DFT results

At the GGA-PBEsol level, perovskite BaTiO3 ((111) film at -2% biaxial strain, space group R3m, pseudocubic axes a ≤ b ≤ c, single domain at 0 K and fixed strain) (remark: the same calculation in r2SCAN+rVV10 missed its lab check; functionals disagree over twofold along one direction; the cell is polar, so this may be a frozen ferroelectric's response) shows a mean static relative permittivity of 73.9, a static relative permittivity along the film normal of 55.2, a zero-frequency relative permittivity along a of 73.3, a static κ along the b axis of 73.3 and a static permittivity ε_c of 74.9.
At the GGA-PBEsol level, monoclinic (P21/c) HfO2 with Ba on 3.12% of the cation sites and compensating vacancies on 1.56% of the O sites (clamped to the polar phase's (001) plane at +2% biaxial strain, in its own lowest orientation, one quasi-random Hf31BaO63 cell) (remark: not checked against measurements) shows a direction-averaged clamped-strain static permittivity of 18.5, a clamped static ε_⊥ with the long axis and the twofold axis in-plane of 20.8, an average high-frequency dielectric constant ε_∞ of 4.92, a smallest principal component of the clamped static dielectric tensor of 15.7, a second-largest principal static permittivity at constant strain of 18.9 and a largest eigenvalue of the static dielectric tensor at fixed strain of 20.8.
At the HSE level, Gd–Ce co-doped polar o-phase HfO₂ (Pca2_1) with Gd on 6.25% and Ce on 3.12% of cation sites, compensated by vacancies on 1.56% of O sites (fully relaxed Hf₂₉Gd₂CeO₆₃ supercell, one special quasi-random structure) shows a direction-averaged clamped-strain static permittivity of 21.8, an ε_a at fixed strain (static, long axis) of 19.1, a b-axis static k value at fixed strain of 23.0 and a polar-axis (c) static dielectric constant, strain-clamped of 23.2.
According to r²SCAN, Pca2₁ HfO₂ with 6.25% Sr on cation sites, compensated by vacancies on 3.12% of O sites ((111) film, -2% biaxial strain, one Hf₃₀Sr₂O₆₂ SQS) (remark: not checked against measurements) has a direction-averaged clamped-strain static permittivity of 21.8, an out-of-plane static dielectric constant at fixed strain of 24.6, an average high-frequency dielectric constant ε_∞ of 4.60, an ε_a at fixed strain (static, long axis) of 19.2, a b-axis static k value at fixed strain of 21.5 and a polar-axis (c) static dielectric constant, strain-clamped of 24.7.